[PET-OMat-S (machine-learned potential)] MoW2RuCN (space group Imm2): ω_max(Γ) of the simulation cell = 714.8 cm^-1, formation energy referenced to the Imm2 phases of Mo3RuCN and W3RuCN = 6.047 meV per atom
[PET-OMAD-S (machine-learned potential)] Ca2YSe3 (space group C2/m): ω_max(Γ) of the simulation cell = 242.9 cm^-1
[r2SCAN+D3(BJ)] ordered Al0.5In0.5OCl (space group Pmm2): ω_max(Γ) of the simulation cell = 743.8 cm^-1
[PBEsol] Na2ClBr (space group P-4m2): ω_max(Γ) of the simulation cell = 198.3 cm^-1
[PBEsol] Ta4Nb4Ni3Pd (space group I4mm) (remark: doubtful: the k-mesh, or the interpolation on it, may be too coarse): ω_max(Γ) of the simulation cell = 251.8 cm^-1
[r2SCAN] Ag4TiTe3S (space group Cm): ω_max(Γ) of the simulation cell = 370.6 cm^-1, formation energy referenced to the I-42m phases of Ag4TiTe4 and Ag4TiS4 = 5.750 meV per atom
[r2SCAN] Mn3ZnS2Te2 (space group Pm), shear strain of +3.6% between the [001] and [010] directions (remark: doubtful: the differences between the cells may be largely numerical noise or rounding): ω_max(Γ) of the simulation cell = 314.5 cm^-1
[rVV10] GaSe (space group C2/m) (remark: doubtful: it relaxed to a cell whose proportions differ from the given one's by over 8%): ω_max(Γ) of the simulation cell = 287.8 cm^-1
[r2SCAN] ZnGa2STe3 (space group P1): ω_max(Γ) of the simulation cell = 313.2 cm^-1
[MACE-MPA-0 (machine-learned potential)] As2SSe2 (space group Immm): ω_max(Γ) of the simulation cell = 241.6 cm^-1
[PBEsol] K2RuO2Cl4 (space group I4/mmm): ω_max(Γ) of the simulation cell = 894.5 cm^-1
[PET-OMat-S (machine-learned potential)] TbMnCoSi2 (space group I-4m2): ω_max(Γ) of the simulation cell = 397.9 cm^-1, formation energy referenced to the I4/mmm phases of TbMn2Si2 and TbCo2Si2 = 29.60 meV per atom